DFT results

crystal, system, theory, remark, bond length between adsorbate F and surface Ga [Å], z coordinate relative to the highest non-hydrogen atom of the slab without adsorbate [Å]
bare GaAs (110) substrate, "F atom (bonded to Ga of the surface) of reacted XeF2 (split into Xe (with no bond to the surface), F (on Ga) and F (on As)), areal coverage of 0.74 per square nanometer", r2SCAN+rVV10, other products may be lower, 1.78, 1.2